Computed values

compound & case & method & remark & initial-state O 1s core-level shift (CLS) from the mean O binding energy in the defect-free film [eV] & O 1s binding energy shift without final-state effects, relative to the same atom in the absence of the defect [eV] \\
\hline
a-InGaZnO4 (low density, 4.75 g/cc) & O atom (bonded to 2 Ga and 1 Zn; 3.77 Å from the defect) at an O vacancy holding one H (charge +1; as H on metal; the missing O was bonded to 2 In and 1 Zn; nearest metals In at 2.1 Å, Zn at 2.5 Å, In at 2.6 Å, Zn at 2.9 Å and Zn at 3.7 Å) & r2SCAN & not checked against measurements; a learned potential made the glass; without the cell's charged background, about 0.2 eV higher per unit of positive charge; with the core hole its sign may differ & 0.58 & 0.05 \\